Calculated properties

Q: What does PET-OMat-S (machine-learned potential) give for Cu₄In₂Al₂S₆TeSe (space group P1)?
A: The bulk modulus is 65 GPa.

Q: What does PET-OMat-S+D3(BJ) (machine-learned potential) give for HfTiSnS₆ (space group R3)?
A: The bulk modulus is 43 GPa.

Q: What does PBEsol give for Mg₂La₃In₄ (space group C2/m)?
A: The bulk modulus is 49 GPa.

Task: estimate the MACE-MPA-0 (machine-learned potential) result for Ti₂MoAu (space group P4/mmm).
Answer: bulk modulus 155 GPa

Q: What does MACE-MPA-0 (machine-learned potential) give for Ba₄SrCaO₆ (space group C2/m)?
A: The bulk modulus is 70 GPa.

Q: What does r2SCAN give for V₄CoOs₃ (space group Im-3m) (remark: doubtful)?
A: The bulk modulus is 275 GPa.

Q: What does MACE-MPA-0 (machine-learned potential) give for Hf₃Nb₂C₃N₂ (space group I4/mmm)?
A: The bulk modulus is 294 GPa.

Q: What does r2SCAN give for MoRu₂Ni₂ (space group Fmm2)?
A: The bulk modulus is 273 GPa.